DFT results

| Crystal | Space group | System | Theory | Remark | Result |
|---|---|---|---|---|---|
| TiGeO4 | P21212 | neutral O vacancy (V_O) (next to 2 Ge and 1 Ti), cell size N_atoms = 24 | HSE | - | average displacement of first-nearest-neighbor atoms away from the defect site -0.061 Å; greatest distance moved by any host atom 0.505 Å |
| Ti2As | - | (001) film, thickness of about 14 Å, with substitution of the outermost Ti by V | r²SCAN | - | work function 3.52 eV |
| Mg6MnGa2 | P-62m | (10-10) surface, 6.9 Å film | GGA-PBEsol | not the ground state | density of states within about 0.2 eV of the Fermi energy 0.704 states/eV per atom; spin polarization around the Fermi energy -37.84 %; largest local magnetic moment (spin contribution) 3.495 Bohr magnetons |
| (1 1 0)-oriented Fe2Al surface | I41/amd | t_film = 5.0 Å | HSE | - | net spin moment 1.90 μB/atom |
| TiMoS3Te | P3m1 | Bi atom occupying a Mo lattice site (Bi_Mo) (next to 6 S), on 1 of 6 sublattice sites | r2SCAN+D3(BJ) | - | substitution energy E_sub 3.74 eV |
| pyrite-type palladium pernitride | - | Al atom occupying a Pd lattice site (Al_Pd), on 1 of 16 sublattice sites | HSE | - | calculated energy gap between occupied and unoccupied states 0.000 eV |
| URu2Si2 | C2/m | Y atom occupying a U lattice site (Y_U), on 1 of 6 sublattice sites | GGA-PBEsol | - | substitution energy E_sub -1.62 eV |
| Hf3Zr2Nb2N7 | R3m | Sn substituting for Hf (site 2 of 3), 11.1% Sn | GGA-PBEsol | doubtful: the cells may differ in a second way, such as a distortion that only some of them made, so their differences needn't come from the stated change | density of states within about 0.4 eV of the Fermi energy 0.330 states/eV per atom |